According to hybrid DFT (HSE06), the Cu3BiSe4(110) surface [Pmn21] (10.4 Å film) has a calculated VBM–CBM gap of 0.0 eV.
According to r2SCAN+rVV10, MnPtS4 [P2/m] has a calculated VBM–CBM gap of 0.2 eV.
At the hybrid DFT (HSE06) level, the (10-10) surface of CaSn2Te3 [P-3m1] (11.6 Å film) shows a calculated VBM–CBM gap of 1.0 eV.
According to hybrid DFT (HSE06), a (001)-oriented slab of BaCaSn (about 10 Å thick, with Pd for the outermost Ba) has a calculated VBM–CBM gap of 0.0 eV.
According to HISS, Hf4ZrSe10 [C2/m] has a calculated VBM–CBM gap of 1.4 eV.
According to hybrid DFT (HSE06), the ZrAgAl(10-10) surface [P-62m] (17.6 Å film) has a calculated VBM–CBM gap of 0.0 eV.
According to r2SCAN+D3(BJ)-ATM, Hf2Ta2NbC5 [I4/mmm] has a calculated VBM–CBM gap of 0.0 eV.
According to EV93, HfZrRuCo [F-43m] has a calculated VBM–CBM gap of 0.0 eV.
At the optPBE-vdW level, a two-dimensional (2D) nanosheet of HfSn2S3Se3 [R3] (3 layers) shows a calculated VBM–CBM gap of 0.2 eV.
According to PBEsol+DMFT, V4InC2Sb [P-6m2] has a calculated VBM–CBM gap of 0.0 eV.
At the HSE12s level, PtPd4 [I4/m] shows a calculated VBM–CBM gap of 0.0 eV.
According to hybrid DFT (HSE06), the InGeTe3(010) surface [P21/m] (6.4 Å film) has a calculated VBM–CBM gap of 0.0 eV.
At the WC level, IrRhP4 [Pc] shows a calculated VBM–CBM gap of 0.6 eV.
At the WC level, DyPtSb [F-43m] shows a calculated VBM–CBM gap of 0.0 eV.
According to hybrid DFT (HSE06), the (010) surface of BaAsF [C2/m] (4.5 Å film) (remark: doubtful) has a calculated VBM–CBM gap of 0.3 eV.
At the hybrid DFT (HSE06) level, the TaMo3(100) surface [C2/m] (6.3 Å film) shows a calculated VBM–CBM gap of 0.0 eV.